Computed values

r2SCAN+rVV10 run on orthorhombic PdSi(111) on trigonal ZrS2(0001) finished: minimum distance across the interface d_min = 2.35 angstrom, dipole potential step across the interface = -0.756 eV
r2SCAN+rVV10 with HSE06 band edges run on P-1 HfZrO4(001) [baddeleyite (001)] on Pnma YScO3(110) finished: valence-band offset (HfZrO4 minus YScO3) = -0.0839 eV, conduction-band offset (HfZrO4 minus YScO3) = -1.02 eV
r2SCAN+rVV10 run on brownmillerite Ba2In2O5(100) on tetragonal BaO2(001) finished: interfacial work of separation = 0.803 J/m², minimum distance across the interface d_min = 2.14 angstrom, dipole potential step across the interface = 0.186 eV
HSE06 with r2SCAN's spin-orbit shift run on monolayer MoSi2N4 stacked on monolayer In2Se3-oct finished: calculated band gap Eg of In2Se3-oct = 1.50 eV, calculated band gap Eg of MoSi2N4 = 2.40 eV
r2SCAN+rVV10 run on Pm-3m TbZn(110) on I-42d CuInS2(101) (remark: this method failed a lab check: work of separation) finished: interfacial work of separation = 2.06 J/m²
r2SCAN+rVV10 run on P-3m1 Sb2Te(0001) on P-62m Pt2Ge(11-21) finished: interfacial work of separation = 1.30 J/m², minimum distance across the interface d_min = 2.57 angstrom, V_CPD = -0.816 eV
r2SCAN+rVV10 run on P63/mmc BN(0001) on Cmc21 Al4CO4(110) finished: interfacial work of separation = 0.395 J/m², minimum distance across the interface d_min = 1.53 angstrom, dipole potential step across the interface = 0.317 eV
r2SCAN+rVV10 run on body-centered tetragonal In(101) on B2 TiRe(111) finished: interfacial work of separation = 3.22 J/m², minimum distance across the interface d_min = 2.82 angstrom, V_CPD = -0.414 eV
r2SCAN+rVV10 run on fcc Ag(110) on phase III KNO3(11-20), fit 2 finished: minimum distance across the interface d_min = 2.47 angstrom, dipole potential step across the interface = 0.830 eV
r2SCAN+rVV10 with HSE06 band edges run on cubic ZnSe(110)/double perovskite Ca3WO6(001) interface, fit 4 finished: valence-band offset (ZnSe minus Ca3WO6) = 1.76 eV, conduction-band offset (ZnSe minus Ca3WO6) = -0.519 eV
r2SCAN+rVV10 run on Fd-3m ZrW2(100) on Pbcn Rh2O3(100) (remark: this method failed a lab check: work of separation) finished: interfacial work of separation = 5.55 J/m²
r2SCAN+rVV10 run on orthorhombic Ag3Sn(001) on cubic HoTe(100) finished: interfacial work of separation = 1.22 J/m², minimum distance across the interface d_min = 3.01 angstrom, V_CPD = 1.10 eV
r2SCAN+rVV10 with HSE06 band edges run on hexagonal WS2(0001)/cubic InP(111)B interface finished: valence-band offset (WS2 minus InP) = 0.678 eV, conduction-band offset (WS2 minus InP) = 0.800 eV
r2SCAN+rVV10 with HSE06 band edges run on Mo0.25W0.75S2 on HfSSe finished: conduction-band offset (Mo0.25W0.75S2 minus HfSSe) = 0.859 eV
r2SCAN+rVV10 with HSE06 band edges run on cubic Tl2PtCl6(100)/hexagonal BaNiO3(11-20) interface finished: valence-band offset (Tl2PtCl6 minus BaNiO3) = 0.401 eV, conduction-band offset (Tl2PtCl6 minus BaNiO3) = -0.235 eV
r2SCAN+rVV10 run on MAX-phase Ti2AlN(0001) on monoclinic Sb2AsS2(20-1) (remark: this method failed a lab check: work of separation) finished: interfacial work of separation = 3.33 J/m²